Calculated properties

At the vdW-DF-cx level, Cu4Ti(001) (space group Pnma) (film thickness 19.2 Å) shows a work function of 4.61 eV.

At the r²SCAN+SOC level, GeSi3C3Sn(010) (space group Amm2) (film thickness 10.3 Å) shows a work function of 4.92 eV.

At the r²SCAN+rVV10 level, the (11-20) surface of ScZn2 (space group P6/mmm) (4.3 Å film) shows a work function of 4.01 eV.

According to optB88-vdW, Bi2CuCs5(10-10) (space group R-3m) (film thickness 9.3 Å) has a work function of 2.05 eV.

According to HSE06, a slab cut parallel to the (100) plane of Ir2TaScCa (thickness ≈ 9 Å, Rh substituted for the outermost Ir) (remark: doubtful) has a work function of 3.39 eV.

According to PBEsol, SnAg(100) (space group I4/m) (film thickness 5.3 Å) has a work function of 4.48 eV.

According to mBEEF, NbTiSi(10-10) (space group P-62m) (film thickness 17.6 Å) has a work function of 4.12 eV.

At the BEEF-vdW level, the (11-20) surface of In3Cu2Co2Sb3 (space group P3m1) (6.2 Å film) shows a work function of 4.32 eV.

According to r2SCAN, NiV(101) (space group P4/nmm) (film thickness 10.3 Å) has a work function of 4.69 eV.

According to LDA, GaInO2(11-20) (space group R-3m) (film thickness 7.5 Å) (remark: doubtful) has a work function of 4.56 eV.

At the PBEsol level, full-Heusler GaNi2Zr(110) (film thickness 8.5 Å) shows a work function of 3.89 eV.

At the mBEEF level, a (100) film of TaSiP (about 8 Å thick (on the ordered crystal's own axes)) shows a work function of 4.84 eV.